First-principles data

- Sn4S4Te3Se, sheet: PBEsol (remark: doubtful: the cell and its end members may not have kept one structure) mixing enthalpy ΔH_mix with respect to SnSSe and SnSTe in the same 2D structure 5.446 meV/atom